Formula & System & Functional & Remark & Hirshfeld spin moment of Ca [μ_B] & M_tot [μ_B] \\
\hline
one calcium atom on free-standing graphene with a six-atom hole (one ring) whose 6 rim atoms each carry one fluorine atom & relaxed adsorption geometry & r2SCAN+rVV10 & the spin state depends on the k-mesh & 0.00 & 0.0 \\